DFT results

[HSE06] orthorhombic Bi2TiO5 in Cmc2_1: calculated minimum direct energy gap = 3.92 eV, calculated band gap including spin-orbit coupling = 3.60 eV
[HSE06] orthorhombic CdBeS2 in Pna2_1: calculated minimum direct energy gap = 3.60 eV, calculated band gap including spin-orbit coupling = 3.58 eV